Compound & Symmetry & Case & experiment & Method & Remark & Magnetic moment per atom [μB per atom] \\
\hline
O$_6$RuSnSr$_2$ & I4/m & - & - & SCAN & doubtful: the run may have ended in a false, metastable or unconverged electronic or spin state & 0.1 \\
TiV3O6 & R3 & -0.5% biaxial strain in the (0001) plane & - & r²SCAN & - & 0.2 \\
CsMgVF6 & Imma & - & - & PBE+U & - & 0.2 \\
Co$_2$Cu$_2$GaIn & P$\bar{6}$m2 & - & - & DFT-LDA & - & 0.3 \\
Se$_3$Te$_5$V$_2$W$_2$ & P3m1 & lattice fixed to that of W$_2$Mo$_2$Se$_3$Te$_5$ & - & DFT-LDA & - & 0.1 \\
CrN$_3$Ti$_2$ & P$\bar{3}$m1 & - & - & r²SCAN & - & 0.4 \\
Fe$_2$Ge$_4$O$_{14}$Pb$_3$ & P321 & - & - & PBE+U & - & 0.0 \\
MoO$_6$Sr$_2$Ti & I4/m & biaxial ε$_∥$ = +1%, (110) plane & - & GGA-PBEsol & - & 0.0 \\
Fe5CdO8 & F-43m & - & - & DFT-LDA & - & 0.9 \\
beta-BFe & - & biaxially strained by +2% in the (001) plane, cell otherwise fixed & unstrained BFe (BFe type, Pnma): saturation moment per atom = 0.56 μB (bulk magnetic measurements) & GGA-PBEsol & - & 0.6 \\
BaMnPb$_2$ & I4/mmm & - & - & RPBE & - & 0.0 \\
Cd$_3$MnO$_4$ & Pm$\bar{3}$m & -4.5% strain along [001], no Poisson relaxation & - & GGA-PBEsol & - & 0.0 \\
NiSnNb2O8 & C2/m & on the lattice of NiSnV2O8 & - & GGA-PBE & - & 0.2 \\
ReTe$_4$W & P$\bar{6}$m2 & - & - & rev-vdW-DF2 & - & 0.1 \\
Ga$_2$NiS$_4$ & C2/m & +1.5% strain along [010], no Poisson relaxation & - & DFT-LDA & - & 0.0 \\
antiperovskite Co$_3$InN & - & - & - & GGA-PBE & - & 0.6 \\
fcc Fe & Fm-3m & - & Fe (fcc, Fm-3m): saturation moment per atom = 2.5 μB (film, metastable fcc, epitaxial, high-spin, lattice constant 3.65 A) & r²SCAN & not the ground state & 2.8 \\
Mn3AgN & P-4m2 & -0.5% biaxial strain in the (001) plane & - & GGA-PBE & - & 0.0 \\
MnO$_3$Pb & R3m & lattice fixed to that of MnSnO$_3$ & - & GGA-PBE & - & 0.6 \\
AsGe$_2$S$_5$V & P3m1 & lattice fixed to that of Ge$_2$VSbS$_5$ & - & r²SCAN & - & 0.2 \\
FeO & Fm$\bar{3}$m & initially R$\bar{3}$m & - & BLYP & - & 2.0 \\
Mn2NiZn & P4/mmm & - & - & r²SCAN & - & 2.1 \\
KTe$_2$V & R3m & - & - & GGA-PBE & - & 0.5 \\
Te$_2$V & - & freestanding sheet & - & DFT-LDA & - & 0.1 \\